At the r²SCAN+rVV10 level, the reaction Nb-O + NH3 → Nb-NH2 + H-O of one molecule with one Nb-O bond in Nb<sub>2</sub>O<sub>5</sub> with an amorphous structure (post-reaction structure for one scissile bond (1.84 Å, chosen for a low TS), attacked Nb center bound to 5 O, leaving-group O to 2 Nb at 132° to the scissile bond) (remark: a learned potential made the glass; other bonds change too) shows a Bader charge on the attacked Nb atom of 2.80 e, an AIM charge on the departing oxygen atom of -1.24 e, a Bader charge of the nitrogen from the molecule of -1.34 e and a Bader charge on the transferred H atom of 0.69 e.